Simulation summary

With DFT-PBEsol, we obtain for Ti3NbN4 in Pm-3m an electrical resistivity at 300 K of 20 μΩ-cm.

Experimentally, Na (Im-3m) has a resistivity of 4.27 μΩ cm (printed as conductivity). With DFT-r2SCAN, we obtain for Na in C2/m an electrical resistivity at 300 K of 3 μΩ-cm.

With DFT-PBEsol, we obtain for TiRu$_3$Al$_2$ in P$\bar{3}$m1 an electrical resistivity at 300 K of 15 μΩ-cm.

Calculations on AgNiAl$_3$ in P3m1 with DFT-PBEsol yield an electrical resistivity at 300 K of 6 μΩ-cm.